Computed values

With rev-vdW-DF2, we obtain for splitting of chemisorbed AlClI2 into adsorbed AlClI and an iodine adatom on Al-terminated θ-CuAl2(001) a breaking Al-I bond distance at the TS of 3.50 angstrom, an abs(ν_imag) at the TS, rigid slab of 47 cm^-1, a transition-state net Bader charge of the adsorbate of -1.29 e and a zero-point energy contribution to the forward activation barrier of -0.01 eV.
Calculations on the reaction AlI2* → AlI* + I* on Al-terminated γ-TiAl(110) with rev-vdW-DF2 yield a breaking Al-I bond distance at the TS of 3.24 angstrom, an abs(ν_imag) at the TS, rigid slab of 33 cm^-1, a transition-state net Bader charge of the adsorbate of -0.90 e and a zero-point energy contribution to the forward activation barrier of -0.01 eV.
With rev-vdW-DF2, we obtain for the reaction Al(CH3)I* → Al(CH3)* + I* on Mo(110) (remark: an earlier saddle may be higher) a breaking Al-I bond distance at the TS of 4.40 angstrom, an abs(ν_imag) at the TS, rigid slab of 69 cm^-1, a transition-state net Bader charge of the adsorbate of 0.07 e and a zero-point energy contribution to the forward activation barrier of -0.01 eV.
Calculations on the elementary step AlClI3* + * → AlClI2* + I* on Al3Ti(110) with Al termination with rev-vdW-DF2 (remark: further bonds break past the saddle) yield a breaking Al-I bond distance at the TS of 3.60 angstrom, an abs(ν_imag) at the TS, rigid slab of 16 cm^-1, a transition-state net Bader charge of the adsorbate of -1.75 e and a zero-point energy contribution to the forward activation barrier of 0.00 eV.